Computed values

grain boundary diffusion of Th along the Σ3(112)[11̄0] symmetric tilt boundary of fcc Ir by DFT-PBEsol (remark: the same calculation in r2SCAN missed its lab check) -> Em(Th_Ir–V_Ir) along [11̄0] 2.84 eV, Em(Th_Ir–V_Ir) along [111̄] 3.67 eV